Computed values

DFT-HSE06 predicts that Te at a substitutional site adjacent to Te at a substitutional site in diamond cubic silicon (Fd-3m) (charge +1, spin 1/2, about C3v symmetry, nucleus: Te with 3 Si at 2.57 Å, part of the defect, 4.18 Å from the atom with the most spin) (remark: probably depends on the cell's size) has a net spin on the atom (in its Voronoi cell) of 0.015 electrons, a net s spin on the atom (in its PAW sphere) of 0.003 electrons, a net p spin on the atom (in its PAW sphere) of 0.001 electrons and a net d spin on the atom (in its PAW sphere) of 0.003 electrons.

r2SCAN on HSE06 geometries gives C incorporated on the O sublattice adjacent to an interstitial Li atom in monoclinic hafnia (P2_1/c) (charge 0, spin 1/2, on the O site with 4 Hf at a mean 2.20 Å, about C1 symmetry, nucleus: O with 4 Hf at 2.16 to 2.28 Å, 2.64 Å from the atom with the most spin) a net spin on the atom (in its Voronoi cell) of 0.033 electrons.

PBEsol on HSE06 geometries gives Ti incorporated on the Si sublattice adjacent to the C self-interstitial in 4H-silicon carbide (P6_3mc) (4H polytype, charge -1, spin 1/2, on the quasi-cubic site of Si, about Cs symmetry, nucleus: Si with 4 C at 1.80 to 1.90 Å, 2.62 Å from the atom with the most spin, mean of 2 alike) a net spin on the atom (in its Voronoi cell) of 0.045 electrons.

DFT-HSE06 gives Nb incorporated on the Sn sublattice adjacent to a Sn vacancy in cassiterite (tin dioxide) (charge -2, spin 1/2, about C1 symmetry, nucleus: Sn with 6 O at 1.94 to 2.10 Å, 4.73 Å from the atom with the most spin) a net spin on the atom (in its Voronoi cell) of 0.000 electrons.

PBEsol on HSE06 geometries predicts that Ni incorporated on the Ti sublattice in rutile (titanium dioxide) (charge +1, spin 1/2, about C1 symmetry, nucleus: Ti with 6 O at 1.80 to 2.19 Å, 2.19 Å from the atom with the most spin) (remark: this charge is never the stable one; the ground state is unsure) has a net spin on the atom (in its Voronoi cell) of -0.013 electrons.

r2SCAN on HSE06 geometries gives Al on Ge's site next to N on Ge's site in diamond-cubic Ge (Fd-3m) (at the measured lattice, charge -1, spin 1/2, about Cs symmetry, nucleus: Ge with 4 Ge at 2.45 Å, 4.06 Å from the atom with the most spin) (remark: this charge is never the stable one) a net spin on the atom (in its Voronoi cell) of 0.031 electrons.

DFT-HSE06 predicts that B incorporated on the Al sublattice adjacent to an Al vacancy in w-aluminum nitride (charge -1, spin 1, about C1 symmetry, nucleus: Al with 4 N at 1.87 to 1.95 Å, 1.95 Å from the atom with the most spin) has a net spin on the atom (in its Voronoi cell) of 0.002 electrons, a net s spin on the atom (in its PAW sphere) of -0.003 electrons, a net p spin on the atom (in its PAW sphere) of -0.005 electrons and a net d spin on the atom (in its PAW sphere) of 0.004 electrons.

DFT-HSE06 predicts that La on Hf's site next to Ti on Hf's site in HfZrO4 (Pc) (polar orthorhombic phase, Hf and Zr in alternate (001) planes, charge 0, spin 1/2, about C1 symmetry, nucleus: Zr with 7 O at 2.03 to 2.29 Å, 2.26 Å from the atom with the most spin) (remark: a lower, rearranged state exists) has a net spin on the atom (in its Voronoi cell) of -0.005 electrons, a net s spin on the atom (in its PAW sphere) of -0.001 electrons and a net d spin on the atom (in its PAW sphere) of -0.004 electrons.

PBEsol on HSE06 geometries predicts that Fe incorporated on the Si sublattice in zinc-blende SiGe (F-43m) (an ordered alloy, charge 0, spin 2, about C3v symmetry, nucleus: Si with 4 Ge at 2.40 to 2.42 Å, 3.92 Å from the atom with the most spin, mean of 3 alike) (remark: not a gapped ground state in this method) has a net spin on the atom (in its Voronoi cell) of 0.018 electrons.

PBEsol on HSE06 geometries gives Al incorporated on the Si sublattice adjacent to La incorporated on the Hf sublattice in hafnium silicate (HfSiO4) (I4_1/amd) (charge -1, spin 1/2, about C1 symmetry, nucleus: La with 8 O at 2.30 to 2.48 Å, part of the defect, 4.8 Å from the atom with the most spin) a net spin on the atom (in its Voronoi cell) of 0.013 electrons.

r2SCAN on HSE06 geometries predicts that Pt incorporated on the Ga sublattice in zinc-blende gallium phosphide (charge -2, spin 1/2, about Cs symmetry, nucleus: P with 4 Ga at 2.35 to 2.38 Å, 5.87 Å from the atom with the most spin, mean of 4 alike) has a net spin on the atom (in its Voronoi cell) of 0.024 electrons.

r2SCAN on HSE06 geometries predicts that C incorporated on the Si sublattice adjacent to S incorporated on the O sublattice in low quartz (silica) (charge -1, spin 1/2, about C1 symmetry, nucleus: C with 3 O at 1.33 to 1.36 Å, part of the defect and with the most spin) (remark: a lower, rearranged state exists) has a net spin on the atom (in its Voronoi cell) of 0.657 electrons.